How well do first-principles methods describe cubic Cu2Se (Fm-3m)?

### Debye temperature
| source | value | notes |
|---|---|---|
| PET-OMat-S (machine-learned potential) | 125.8 K | calculated |
| PW91 | 145.3 K | calculated |
| r2SCAN | 114.8 K | calculated |
| measured | 235 K | α |

### Band gap
| source | value | notes |
|---|---|---|
| PBE | 0.00 eV | calculated |
| r2SCAN | 0.00 eV | calculated |
| HSE06 | 0.00 eV | calculated |
| PW91 | 0.00 eV | calculated |
| r2SCAN+D3(BJ) | 0.00 eV | calculated |
| LDA | 0.00 eV | calculated |
| PBEsol | 0.00 eV | calculated |
| AM05 | 0.00 eV | calculated |
| PBEsol+D3(BJ)+SOC | 0.00 eV | calculated |
| measured | 1.4 eV | cubic, indirect |
| measured | 1.2 eV | fluorite, 300 K, direct, uncertain |
| measured | 1.25 eV | α |